Formula & Symmetry & Functional & Calculated smallest direct gap from G0W0 with spin-orbit coupling [eV] & Calculated direct QP gap minus fundamental QP gap (G_0W_0, SOC included) [eV] \\
\hline
PtP$_{4}$F$_{12}$ & I-43m & G₀W₀@r²SCAN (with r²SCAN's spin-orbit coupling added) & 8.24 & 0.00 \\
Sr$_{11}$P$_{6}$O$_{2}$ & P-4m2 & G₀W₀@r²SCAN (with r²SCAN's spin-orbit coupling added) & 2.00 & 0.00 \\
sodium hafnate & C2/m & G₀W₀@r²SCAN (with r²SCAN's spin-orbit coupling added) & 7.32 & 0.00 \\
BeGeAsP & Cc & G₀W₀@r²SCAN (with r²SCAN's spin-orbit coupling added) & 1.88 & 0.34 \\
bismuth tetroxide & C2/c & G₀W₀@r²SCAN (with r²SCAN's spin-orbit coupling added) & 2.62 & 0.10 \\
Sc2GaAlTe6 & Cm & G₀W₀@r²SCAN (with r²SCAN's spin-orbit coupling added) & 1.02 & 0.02 \\
tetragonal yttrium digermanate & - & G₀W₀@r²SCAN (with r²SCAN's spin-orbit coupling added) & 6.70 & 0.00 \\
BaLaZr$_{2}$AsO$_{5}$ & P4/nmm & G₀W₀@r²SCAN (with r²SCAN's spin-orbit coupling added) & 2.30 & 0.18 \\